{"compound": "triclinic Ge₂SnSiO₈", "space_group": "P1, No. 1", "system": "(001) in-plane biaxial strain of -0.75%", "method": "MACE-MPA-0 (machine-learned potential)", "strain energy per atom [meV atom⁻¹]": 0.380, "mean in-plane stress σ∥ (positive = tensile) [GPa]": -0.450}
{"compound": "hexagonal LuH₃O₃", "space_group": "P6₃, No. 173", "system": "(112̄0) in-plane biaxial strain of -3%", "method": "PET-MAD-S 1.6 (machine-learned potential)", "remark": "doubtful", "strain energy per atom [meV atom⁻¹]": 6.994, "mean in-plane stress σ∥ (positive = tensile) [GPa]": -4.231}